Calculated properties

the gas-phase reaction AlMeCl2 + HF → AlFCl2 + CH4 was studied in ωB97M-V//PBE0-D3(BJ) (remark: not checked against measurements; the reactants first form a complex; the barrier from the reactants' complex may be much higher), where its one-step Gibbs activation energy at 298 K and 1 bar with respect to the free reactants equals 28 kJ mol⁻¹.